Relaxed structures from a DFT study of these cases:
- a Si dangling bond (backed by two C and one N) with added S near the interface of nitrided SiO2 on 4H-SiC(11-20)
- a Si dangling bond (backed by two C and one N) near the interface of nitrided SiO2 on 4H-SiC(11-20)

They can include metastable forms and reference structures, such as a clean host or a free molecule. Learned potentials proposed many of the starting structures, and made any amorphous part.

A periodic cell (C68H3N12O60SSi107, charge +3), relaxed in r2SCAN:
251
Lattice="10.6618 0 0 0 10.0772 0 0.2082 1.0451 27.3764" pbc="T T T"
C 2.666 2.122 0.544
Si 2.61 0.16 0.586
Si 0.893 2.82 0.71
Si 9.916 5.384 0.67
Si 6.196 7.794 0.719
C 6.305 9.689 0.676
Si 7.987 0.459 0.763
Si 6.204 2.867 0.802
N 0.828 4.586 0.841
Si 4.557 5.292 0.769
Si 0.918 7.833 0.769
N 6.176 4.609 0.911
N 4.611 7.042 0.91
N 9.991 7.132 0.91
N 0.977 9.6 0.86
N 7.782 2.159 0.982
C 8.906 4.671 2.128
C 3.599 9.655 2.123
C 8.949 9.698 2.134
Si 0.065 0.217 2.195
Si 5.355 0.262 2.195
C 10.664 2.102 2.191
Si 3.54 2.743 2.2
Si 8.879 2.793 2.215
C 3.553 4.638 2.219
Si 1.791 5.255 2.189
Si 7.133 5.286 2.203
C 1.85 7.138 2.221
C 7.184 7.171 2.176
Si 3.624 7.748 2.203
Si 8.958 7.789 2.181
C 5.301 2.142 2.26
Si 2.705 0.213 3.71
Si 8.043 0.251 3.734
C 2.666 2.113 3.736
C 0.907 4.638 3.749
Si 9.795 5.285 3.725
Si 6.276 7.797 3.739
C 6.265 9.691 3.727
C 8.032 2.151 3.773
Si 0.894 2.747 3.752
Si 6.234 2.767 3.772
C 6.257 4.658 3.766
Si 4.464 5.273 3.759
C 4.494 7.172 3.769
C 9.809 7.183 3.755
Si 0.94 7.781 3.758
C 0.924 9.672 3.754
Si 0.045 0.235 5.291
Si 5.376 0.239 5.274
C 5.357 2.132 5.301
C 10.688 2.128 5.298
Si 3.573 2.748 5.28
Si 8.911 2.762 5.304
C 3.582 4.637 5.295
C 8.918 4.649 5.28
Si 1.801 5.27 5.284
Si 7.136 5.283 5.291
C 1.823 7.163 5.295
C 7.154 7.175 5.283
Si 3.602 7.795 5.294
Si 8.93 7.8 5.29
C 3.595 9.682 5.269
C 8.926 9.686 5.275
C 2.698 2.129 6.832
C 8.029 2.135 6.844
Si 0.915 2.755 6.831
Si 6.244 2.761 6.831
C 0.925 4.641 6.832
C 6.259 4.647 6.834
Si 4.472 5.275 6.827
Si 9.806 5.28 6.819
C 4.487 7.169 6.834
C 9.819 7.171 6.826
Si 0.937 7.796 6.832
Si 6.267 7.801 6.822
C 0.93 9.681 6.836
C 6.26 9.685 6.815
Si 2.71 10.315 6.82
Si 8.04 10.321 6.823
C 5.368 2.135 8.366
C 10.701 2.13 8.376
Si 3.583 2.758 8.375
Si 8.915 2.757 8.381
C 3.597 4.645 8.369
C 8.929 4.644 8.368
Si 1.811 5.275 8.367
Si 7.143 5.281 8.365
C 1.829 7.167 8.362
C 7.159 7.171 8.353
Si 3.608 7.8 8.378
Si 8.938 7.799 8.369
C 3.597 9.685 8.366
C 8.932 9.684 8.362
Si 5.379 10.321 8.357
Si 10.713 10.317 8.384
C 2.706 2.133 9.925
C 8.036 2.134 9.925
Si 0.916 2.753 9.921
Si 6.249 2.763 9.902
C 0.936 4.64 9.908
C 6.27 4.649 9.905
Si 4.483 5.28 9.907
Si 9.81 5.272 9.911
C 4.503 7.174 9.912
C 9.834 7.166 9.895
Si 0.953 7.796 9.913
Si 6.285 7.802 9.901
C 0.939 9.682 9.931
C 6.271 9.686 9.883
Si 2.721 10.317 9.925
Si 8.051 10.32 9.915
C 5.379 2.147 11.432
C 3.62 4.655 11.444
Si 1.825 5.265 11.447
C 1.85 7.168 11.425
C 7.179 7.176 11.422
Si 8.968 7.799 11.449
C 8.943 9.687 11.446
Si 5.399 10.326 11.429
C 10.703 2.128 11.458
Si 8.911 2.745 11.483
Si 3.581 2.764 11.474
C 8.927 4.639 11.457
Si 7.142 5.282 11.451
Si 3.635 7.8 11.473
C 3.607 9.693 11.466
Si 10.722 10.311 11.499
C 6.297 9.689 12.95
C 2.669 2.146 13.047
Si 0.89 2.722 13.035
Si 6.248 2.771 12.997
C 0.937 4.626 12.991
C 6.271 4.66 13.02
Si 4.481 5.289 13.015
Si 9.841 5.278 12.981
C 4.557 7.171 13.022
C 9.895 7.168 12.965
Si 1.003 7.793 13.004
Si 6.324 7.8 12.996
Si 2.711 10.342 13.029
Si 8.07 10.302 13.036
C 8.023 2.125 13.054
C 0.952 9.676 13.084
N 2.029 7.106 14.247
N 10.578 2.003 14.338
N 5.225 2.139 14.262
N 3.494 4.626 14.315
N 7.335 7.136 14.278
N 9.029 9.574 14.348
Si 1.889 5.37 14.437
Si 5.355 10.457 14.389
Si 3.645 2.874 14.492
Si 7.244 5.373 14.483
Si 3.603 7.824 14.507
Si 8.941 7.814 14.473
C 3.657 9.689 14.494
Si 8.994 2.766 14.565
C 9.004 4.666 14.559
Si 10.621 10.333 14.596
H 3.163 10.04 15.413
O 6.385 10.091 15.557
O 0.921 5.155 15.74
H 8.406 2.254 15.82
O 6.447 4.921 15.799
O 9.659 7.108 15.761
Si 9.983 5.494 15.949
O 4.221 7.313 15.903
O 3.13 2.521 15.998
O 0.489 9.877 16.075
O 4.155 4.681 17.115
Si 5.739 5.042 17.238
Si 6.433 10.008 17.151
Si 3.329 3.327 17.422
O 9.521 5.041 17.42
Si 4.668 7.592 17.439
O 7.828 9.339 17.537
O 5.175 9.114 17.609
O 6.423 1.417 17.722
Si 0.581 9.974 17.722
O 5.866 6.557 17.765
O 0.396 1.451 18.082
O 1.89 3.595 18.066
O 6.415 3.986 18.238
O 2.011 9.466 18.274
O 3.437 7.333 18.441
O 4.22 2.49 18.488
O 10.131 9.123 18.543
Si 5.83 2.549 18.685
Si 0.94 2.662 18.99
Si 9.87 5.013 19.006
Si 8.575 9.274 18.966
O 0.434 6.04 19.295
Si 2.782 8.506 19.341
O 10.317 3.524 19.446
O 7.93 8.019 19.743
O 8.625 5.485 19.937
O 8.308 10.593 19.876
O 4.004 9.267 20.067
O 1.827 2.138 20.227
O 6.301 2.295 20.187
O 1.812 7.904 20.487
Si 0.685 6.785 20.717
Si 8.464 6.891 20.753
Si 7.243 1.192 20.895
O 9.934 7.411 21.222
O 6.219 10.121 21.428
Si 4.625 9.796 21.454
Si 2.415 1.834 21.68
O 3.832 1.086 21.755
O 1.064 5.689 21.862
O 8.091 1.99 22.024
O 7.494 6.72 22.027
O 1.272 0.928 22.416
O 2.689 3.181 22.55
O 4.349 8.679 22.591
O 9.695 4.119 22.654
O 7.001 4.283 22.842
Si 8.299 3.312 22.928
Si 0.223 5.144 23.129
Si 6.877 5.851 23.251
O 5.387 6.425 23.593
Si 5.006 7.989 23.881
O 10.267 6.365 23.968
Si 1.116 10.821 24.004
Si 2.385 3.38 24.118
O 1.238 4.5 24.212
O 6.415 8.744 24.161
O 10.208 10.793 24.398
O 8.42 2.744 24.457
O 1.891 9.524 24.529
O 7.751 5.987 24.625
O 1.806 2.005 24.744
O 8.941 8.274 25.009
Si 8.989 1.419 25.124
O 3.639 3.77 25.051
Si 9.149 6.675 25.058
O 4.047 8.241 25.179
Si 7.509 8.932 25.302
O 7.776 10.518 25.463
Si 2.849 9.151 25.771
S 10.278 3.422 26.49
Si 4.012 4.003 26.592
O 9.547 6.184 26.554
O 3.37 10.481 26.622
O 9.437 1.816 26.75
O 6.984 8.3 26.69
O 4.074 5.625 26.85
O 1.887 8.351 26.812
O 5.553 3.469 26.855
H 5.958 11.08 27.173

A periodic cell (C68H3N12O60SSi107, charge +1), relaxed in r2SCAN:
251
Lattice="10.6618 0 0 0 10.0772 0 0.2082 1.0451 27.3764" pbc="T T T"
C 2.674 2.117 0.55
Si 2.619 0.154 0.605
Si 0.903 2.817 0.729
Si 9.925 5.377 0.688
Si 6.205 7.786 0.735
C 6.313 9.681 0.686
Si 7.99 0.452 0.793
Si 6.211 2.86 0.817
N 0.839 4.581 0.842
Si 4.567 5.285 0.785
Si 0.928 7.826 0.784
N 6.188 4.603 0.913
N 4.619 7.037 0.91
N 10 7.126 0.911
N 0.985 9.594 0.863
N 7.793 2.153 0.984
C 8.915 4.664 2.133
C 3.609 9.647 2.127
C 8.959 9.69 2.142
Si 0.075 0.21 2.21
Si 5.364 0.255 2.213
C 10.672 2.095 2.195
Si 3.551 2.739 2.219
Si 8.887 2.787 2.231
C 3.564 4.632 2.224
Si 1.802 5.248 2.206
Si 7.142 5.277 2.219
C 1.861 7.132 2.224
C 7.194 7.163 2.18
Si 3.635 7.74 2.217
Si 8.969 7.779 2.197
C 5.31 2.135 2.265
Si 2.712 0.208 3.727
C 2.673 2.107 3.74
Si 9.806 5.278 3.745
C 6.273 9.684 3.734
Si 8.049 0.244 3.755
C 8.04 2.145 3.777
Si 0.904 2.741 3.769
Si 6.244 2.761 3.788
C 0.917 4.633 3.752
C 6.266 4.652 3.771
Si 4.476 5.266 3.777
C 4.503 7.167 3.773
C 9.819 7.178 3.76
Si 0.949 7.774 3.771
Si 6.284 7.789 3.755
C 0.932 9.666 3.757
Si 0.05 0.228 5.304
Si 5.38 0.232 5.289
C 5.363 2.126 5.304
C 10.694 2.122 5.299
Si 3.585 2.743 5.295
Si 8.922 2.756 5.318
C 3.589 4.632 5.298
C 8.924 4.644 5.283
Si 1.813 5.264 5.3
Si 7.148 5.276 5.307
C 1.83 7.159 5.298
C 7.162 7.17 5.288
Si 3.608 7.787 5.305
Si 8.936 7.791 5.302
C 3.602 9.677 5.272
C 8.934 9.68 5.28
C 2.702 2.126 6.831
C 8.033 2.13 6.844
Si 0.927 2.75 6.841
Si 6.256 2.755 6.843
C 0.928 4.638 6.831
C 6.261 4.643 6.836
Si 4.483 5.27 6.84
Si 9.818 5.274 6.833
C 4.492 7.166 6.835
C 9.825 7.168 6.829
Si 0.939 7.788 6.837
Si 6.268 7.792 6.83
C 0.936 9.677 6.837
C 6.266 9.68 6.819
Si 2.71 10.309 6.829
Si 8.041 10.314 6.833
C 5.368 2.131 8.365
C 10.701 2.127 8.371
Si 3.593 2.753 8.379
Si 8.925 2.753 8.386
C 3.595 4.642 8.368
C 8.927 4.641 8.366
Si 1.819 5.272 8.372
Si 7.153 5.277 8.373
C 1.829 7.166 8.361
C 7.161 7.169 8.354
Si 3.604 7.793 8.376
Si 8.936 7.792 8.369
C 3.6 9.682 8.365
C 8.934 9.681 8.364
Si 5.376 10.315 8.361
Si 10.71 10.311 8.385
C 2.701 2.13 9.919
C 8.032 2.131 9.919
Si 0.922 2.749 9.916
Si 6.256 2.759 9.903
C 0.929 4.638 9.903
C 6.263 4.647 9.903
Si 4.489 5.277 9.906
Si 9.815 5.27 9.91
C 4.501 7.173 9.907
C 9.831 7.166 9.895
Si 0.946 7.79 9.902
Si 6.278 7.797 9.894
C 0.938 9.679 9.927
C 6.27 9.684 9.883
Si 2.713 10.312 9.918
Si 8.046 10.314 9.91
C 5.373 2.144 11.428
C 10.695 2.125 11.448
C 3.611 4.653 11.438
Si 1.825 5.264 11.437
Si 7.143 5.283 11.443
C 1.842 7.17 11.419
C 7.171 7.179 11.418
Si 8.957 7.796 11.433
C 8.933 9.688 11.446
Si 5.391 10.32 11.417
Si 8.912 2.743 11.473
Si 3.584 2.762 11.463
C 8.916 4.637 11.451
Si 3.623 7.796 11.454
C 3.604 9.692 11.457
Si 10.71 10.305 11.482
C 6.286 9.69 12.949
C 2.658 2.142 13.038
C 8.012 2.124 13.048
Si 0.883 2.72 13.017
Si 6.244 2.77 12.986
C 0.924 4.624 12.98
C 6.259 4.659 13.016
Si 4.475 5.289 13.001
Si 9.838 5.281 12.964
C 4.547 7.171 13.014
C 9.882 7.169 12.961
Si 0.989 7.786 12.978
Si 6.312 7.797 12.978
Si 2.698 10.335 13.007
Si 8.063 10.297 13.018
C 0.945 9.675 13.076
N 2.009 7.105 14.243
N 10.569 2.004 14.329
N 5.215 2.141 14.259
N 3.485 4.625 14.312
N 7.318 7.139 14.276
Si 1.875 5.37 14.415
Si 8.931 7.818 14.442
N 9.009 9.579 14.353
Si 5.337 10.455 14.366
Si 8.985 2.764 14.545
Si 3.634 2.873 14.466
C 8.991 4.667 14.548
Si 7.236 5.379 14.462
Si 3.585 7.821 14.479
C 3.642 9.686 14.482
Si 10.6 10.328 14.562
H 3.134 10.042 15.388
O 6.349 10.106 15.563
O 0.91 5.154 15.732
H 8.407 2.27 15.814
O 6.45 4.923 15.797
O 9.638 7.111 15.752
Si 9.971 5.5 15.917
O 4.196 7.319 15.897
O 3.124 2.523 15.989
O 0.475 9.892 16.067
O 4.149 4.689 17.119
Si 6.41 10.011 17.142
Si 5.733 5.049 17.218
Si 3.323 3.331 17.397
O 9.523 5.055 17.41
Si 4.653 7.594 17.419
O 7.804 9.339 17.54
O 5.161 9.114 17.624
O 6.417 1.408 17.75
Si 0.567 9.98 17.697
O 5.85 6.561 17.763
O 0.391 1.452 18.098
O 1.89 3.6 18.066
O 6.403 3.996 18.235
O 1.993 9.47 18.273
O 3.432 7.338 18.445
O 4.209 2.497 18.481
O 10.119 9.136 18.539
Si 5.817 2.56 18.677
Si 0.939 2.671 18.985
Si 9.873 5.025 18.984
Si 8.564 9.287 18.955
O 0.439 6.049 19.294
Si 2.773 8.514 19.329
O 10.32 3.54 19.445
O 7.93 8.038 19.756
O 8.633 5.498 19.93
O 8.302 10.607 19.872
O 3.985 9.284 20.069
O 1.823 2.16 20.236
O 6.287 2.317 20.188
O 1.814 7.911 20.489
Si 0.687 6.791 20.714
Si 8.469 6.9 20.747
Si 7.234 1.21 20.881
O 9.938 7.418 21.225
Si 4.62 9.806 21.448
O 6.213 10.136 21.42
Si 2.414 1.847 21.683
O 3.83 1.096 21.764
O 1.065 5.698 21.864
O 8.085 2.002 22.016
O 7.503 6.722 22.025
O 1.274 0.939 22.422
O 2.698 3.19 22.557
O 4.358 8.686 22.586
O 9.698 4.125 22.653
O 7.006 4.292 22.846
Si 8.302 3.316 22.929
Si 0.226 5.151 23.131
Si 6.887 5.861 23.255
O 5.394 6.434 23.588
Si 5.012 7.999 23.882
O 10.265 6.368 23.97
Si 1.121 10.829 24.011
Si 2.395 3.389 24.129
O 1.245 4.508 24.209
O 6.423 8.748 24.16
O 10.212 10.803 24.396
O 8.425 2.747 24.453
O 1.899 9.533 24.529
O 7.758 5.994 24.627
O 1.814 2.012 24.744
O 8.944 8.278 25.007
Si 8.998 1.429 25.137
O 3.646 3.778 25.06
Si 9.156 6.679 25.073
O 4.046 8.249 25.172
Si 7.513 8.939 25.309
O 7.78 10.525 25.446
Si 2.851 9.158 25.782
S 10.292 3.42 26.498
Si 4.019 4.001 26.611
O 9.557 6.187 26.56
O 3.376 10.486 26.622
O 6.986 8.306 26.688
O 9.448 1.816 26.75
O 1.886 8.353 26.808
O 5.563 3.466 26.859
O 4.087 5.623 26.854
H 5.966 11.078 27.186

A periodic cell (C68H3N12O60SSi107, charge +2, net moment 3 μB), relaxed in r2SCAN:
251
Lattice="10.6618 0 0 0 10.0772 0 0.2082 1.0451 27.3764" pbc="T T T"
C 2.719 2.143 0.545
Si 2.632 0.171 0.586
Si 8.003 0.381 0.72
Si 0.986 2.926 0.725
Si 9.944 5.415 0.69
Si 6.196 7.819 0.705
C 6.292 9.694 0.699
Si 6.267 2.876 0.766
Si 4.586 5.302 0.767
Si 0.932 7.856 0.765
N 0.996 9.624 0.848
N 7.872 2.16 0.895
N 6.214 4.62 0.893
N 0.881 4.67 0.868
N 4.62 7.05 0.906
N 10.006 7.153 0.904
C 8.935 4.681 2.124
C 3.614 9.675 2.125
Si 0.076 0.243 2.179
Si 5.372 0.27 2.197
C 0.044 2.138 2.156
C 5.359 2.156 2.236
Si 3.592 2.765 2.203
Si 8.917 2.796 2.187
C 3.587 4.657 2.218
Si 1.832 5.304 2.221
Si 7.161 5.3 2.198
C 1.872 7.176 2.223
C 7.202 7.185 2.155
Si 3.646 7.769 2.206
Si 8.974 7.812 2.186
C 8.961 9.714 2.155
Si 2.721 0.231 3.711
Si 8.065 0.258 3.734
C 2.703 2.132 3.726
C 8.061 2.162 3.747
Si 0.932 2.772 3.746
Si 9.822 5.3 3.731
Si 6.296 7.812 3.734
C 0.938 9.701 3.744
C 6.283 9.704 3.727
Si 6.27 2.783 3.763
C 0.938 4.662 3.754
C 6.285 4.674 3.758
Si 4.496 5.291 3.764
C 4.515 7.19 3.766
C 9.83 7.198 3.752
Si 0.956 7.81 3.76
Si 0.06 0.252 5.287
Si 5.394 0.252 5.272
C 0.051 2.146 5.282
C 5.383 2.147 5.288
Si 3.603 2.766 5.279
Si 8.939 2.777 5.291
C 3.606 4.655 5.292
C 8.94 4.664 5.275
Si 1.828 5.289 5.293
Si 7.162 5.298 5.291
C 1.841 7.184 5.292
C 7.174 7.19 5.277
Si 3.62 7.812 5.293
Si 8.947 7.814 5.289
C 3.613 9.699 5.265
C 8.944 9.702 5.277
C 2.718 2.145 6.822
C 8.049 2.149 6.828
Si 0.94 2.771 6.826
Si 6.269 2.775 6.825
C 0.943 4.658 6.829
C 6.276 4.662 6.828
Si 4.495 5.29 6.829
Si 9.828 5.293 6.82
C 4.503 7.185 6.831
C 9.835 7.186 6.823
Si 0.951 7.811 6.828
Si 6.281 7.813 6.817
C 0.947 9.698 6.83
C 6.277 9.7 6.812
Si 2.724 10.329 6.816
Si 8.055 10.332 6.82
C 7.172 7.185 8.349
C 5.383 2.148 8.356
C 10.715 2.144 8.364
Si 3.602 2.771 8.37
Si 8.934 2.77 8.372
C 3.609 4.659 8.365
C 8.941 4.657 8.361
Si 1.828 5.289 8.367
Si 7.161 5.294 8.363
C 1.841 7.183 8.358
Si 3.619 7.812 8.372
Si 8.949 7.811 8.363
C 3.61 9.7 8.361
C 8.945 9.698 8.359
Si 5.39 10.332 8.352
Si 10.723 10.329 8.377
C 2.715 2.145 9.916
C 8.046 2.146 9.913
Si 0.93 2.764 9.912
Si 6.263 2.774 9.896
C 0.943 4.652 9.903
C 6.277 4.661 9.901
Si 4.496 5.291 9.904
Si 9.821 5.284 9.906
C 4.512 7.187 9.908
C 9.842 7.179 9.891
Si 0.96 7.807 9.904
Si 6.292 7.812 9.893
C 0.949 9.694 9.926
C 6.28 9.698 9.881
Si 2.728 10.328 9.916
Si 8.06 10.33 9.906
C 10.709 2.138 11.448
C 5.386 2.157 11.425
C 3.624 4.665 11.44
Si 1.832 5.275 11.441
Si 7.15 5.293 11.447
C 1.854 7.181 11.42
C 7.183 7.188 11.419
Si 8.971 7.809 11.439
C 8.947 9.698 11.442
Si 5.404 10.334 11.421
Si 3.591 2.774 11.466
Si 8.92 2.754 11.472
C 8.93 4.649 11.451
Si 3.638 7.809 11.462
C 3.613 9.704 11.46
Si 10.725 10.319 11.488
C 8.024 2.133 13.045
C 2.672 2.153 13.042
Si 0.894 2.729 13.024
Si 6.252 2.779 12.989
C 0.937 4.634 12.985
C 6.271 4.668 13.02
Si 4.483 5.297 13.009
Si 9.844 5.288 12.972
C 4.558 7.179 13.018
C 9.895 7.177 12.962
Si 1.003 7.799 12.992
Si 6.325 7.806 12.988
C 6.298 9.698 12.951
Si 2.712 10.347 13.019
Si 8.073 10.308 13.022
C 0.954 9.685 13.081
N 2.024 7.113 14.243
N 10.578 2.01 14.33
N 5.228 2.147 14.258
N 3.495 4.632 14.315
N 7.331 7.143 14.278
N 9.021 9.582 14.345
Si 1.887 5.377 14.429
Si 5.355 10.463 14.383
Si 3.647 2.88 14.482
Si 7.243 5.381 14.48
Si 3.6 7.828 14.495
Si 8.94 7.82 14.46
C 3.656 9.694 14.49
Si 8.995 2.772 14.552
C 9.002 4.673 14.551
Si 10.611 10.338 14.582
H 3.155 10.047 15.403
O 6.368 10.109 15.574
O 0.92 5.16 15.737
H 8.409 2.266 15.811
O 6.461 4.925 15.812
O 9.651 7.111 15.758
Si 9.98 5.498 15.935
O 4.207 7.309 15.9
O 3.137 2.518 15.995
O 0.453 9.887 16.08
O 4.156 4.67 17.123
Si 5.739 5.035 17.243
Si 6.408 10.003 17.162
Si 3.332 3.313 17.42
O 9.519 5.035 17.411
Si 4.646 7.584 17.434
O 5.146 9.109 17.612
O 7.791 9.318 17.567
Si 0.537 9.967 17.721
O 6.421 1.402 17.763
O 5.844 6.551 17.776
O 0.372 1.442 18.106
O 1.893 3.572 18.074
O 6.407 3.98 18.256
O 1.968 9.447 18.262
O 3.413 7.325 18.441
O 4.218 2.482 18.5
O 10.091 9.124 18.565
Si 5.826 2.543 18.712
Si 0.937 2.65 19.001
Si 9.859 5.008 18.994
Si 8.533 9.256 18.996
O 0.408 6.053 19.288
Si 2.747 8.499 19.328
O 10.325 3.53 19.453
O 7.886 7.995 19.769
O 8.609 5.464 19.928
O 8.261 10.56 19.926
O 3.962 9.281 20.048
O 1.819 2.12 20.244
O 6.287 2.289 20.222
O 1.777 7.908 20.485
Si 0.646 6.791 20.713
Si 8.422 6.853 20.765
Si 7.202 1.168 20.948
O 9.89 7.395 21.233
Si 4.569 9.739 21.466
O 6.153 10.108 21.465
Si 2.362 1.801 21.712
O 3.742 0.993 21.837
O 1.024 5.692 21.855
O 7.454 6.636 22.035
O 8.062 1.937 22.092
O 1.17 0.971 22.45
O 4.292 8.544 22.524
O 2.684 3.144 22.575
O 9.697 4.072 22.677
O 7 4.212 22.893
Si 8.307 3.255 23.002
Si 0.193 5.14 23.125
Si 6.829 5.78 23.272
O 5.286 6.262 23.56
Si 4.914 7.84 23.828
O 10.203 6.333 23.977
Si 1.013 10.846 24.039
Si 2.367 3.384 24.132
O 6.372 8.472 24.059
O 1.274 4.562 24.189
O 10.124 10.74 24.423
O 8.483 2.747 24.543
O 1.886 9.593 24.525
O 7.696 5.952 24.654
O 1.662 2.07 24.78
O 8.879 8.247 25.026
O 7.514 10.48 24.988
Si 8.836 1.296 25.141
O 3.63 3.733 25.065
Si 9.094 6.652 25.078
O 3.986 8.205 25.126
Si 7.409 8.893 25.183
Si 2.84 9.168 25.753
S 10.543 3.614 26.428
Si 4.054 4.008 26.589
O 9.548 6.15 26.574
O 6.919 8.381 26.632
O 3.384 10.491 26.608
O 9.114 1.272 26.746
O 5.599 3.482 26.825
O 4.112 5.63 26.837
O 1.882 8.373 26.797
H 5.969 11.086 27.179
